We ran DFT-PBEsol on the (11-20) facet of NiCuAl (space group P3m1, trigonal) (8.0 Å slab) and found that its average DOS within approximately ±0.2 eV of the Fermi level is 0.620 states/eV per atom. When the (10-10) surface of NiAs-type VP (space group P63/mmc) (13.4 Å film) is calculated with DFT-PBEsol, the average DOS within approximately ±0.2 eV of the Fermi level is 0.795 states/eV per atom. We ran DFT-PBEsol on the (010) facet of IrCu3Al5 (space group Imm2, orthorhombic) (19.5 Å slab) (remark: doubtful: the k-mesh, or the interpolation on it, may be too coarse) and found that its average DOS within approximately ±0.2 eV of the Fermi level is 0.369 states/eV per atom. We ran DFT-r2SCAN on the (110) facet of osbornite (TiN) (13.4 Å slab) and found that its average DOS within approximately ±0.2 eV of the Fermi level is 0.411 states/eV per atom. We ran DFT-PBE on CrPtTe2 (space group P-3m1, trigonal) and found that its average DOS within approximately ±0.2 eV of the Fermi level is 0.636 states/eV per atom, its mean magnitude of the group velocity on the Fermi surface is 4.867 10⁵ m/s, its DOS spin polarization near EF is 5.84 % and its largest local spin magnetic moment μ_spin is 2.861 μ_B. We ran DFT (LDA) on B27-TiB and found that its average DOS within approximately ±0.2 eV of the Fermi level is 0.509 states/eV per atom. When B2 CoAl is calculated with DFT-PBE, the average DOS within approximately ±0.2 eV of the Fermi level is 0.411 states/eV per atom. We ran DFT-r2SCAN on the (001) surface of TiGeSi (space group P2/c) (8.6 Å film) and found that its average DOS within approximately ±0.2 eV of the Fermi level is 0.629 states/eV per atom.